Calculated properties

Within PET-MAD-S 1.6+D3(BJ) (machine-learned potential), KAgPtF6 in P312 is found to have a bulk modulus of 23 GPa.
Within PET-OMat-S+D3(BJ) (machine-learned potential), ZrSn₃SSe₇ in P3m1, no. 156 is found to have a bulk modulus of 36 GPa.
MgPdInSn in P3m1 was studied in DFT (PBEsol), where its bulk modulus equals 64 GPa.
CdCu₂SnTe₃Se in Cm, no. 8 was studied in SevenNet-0 (machine-learned potential), where its bulk modulus equals 45 GPa.
Rb₂CaMgF₆ in Fm3̄m, no. 225 was studied in DFT-LDA, where its bulk modulus equals 76 GPa.
K₂Ca₂AsP in P4̄m2, no. 115 was studied in DFT (PBEsol), where its bulk modulus equals 31 GPa.
W₃Rh in Pm3̄n, no. 223 was studied in SevenNet-0 (machine-learned potential), where its bulk modulus equals 342 GPa.
Within PET-OMat-S (machine-learned potential), Sc₂AlGaN₄ in R3m, no. 160 is found to have a bulk modulus of 203 GPa.